rhombohedral ZnAu₂PdY₄ (space group #166), +2% uniaxial strain along [11-20]
functional: r2SCAN meta-GGA
atomic volume: 22.7 Å3/atom